Calculations on PdSn₄ in Ccce, #68 (at the lattice parameters of AuSn₄) with r2SCAN meta-GGA (remark: without LO-TO splitting) yield an ω_max(Γ) of 138 1/cm.
With rVV10, we obtain for Mo₃SSe₄Te in Cm, #8 (-3.6% equibiaxial strain in (100), other strain components zero) (remark: without LO-TO splitting) an ω_max(Γ) of 387 1/cm.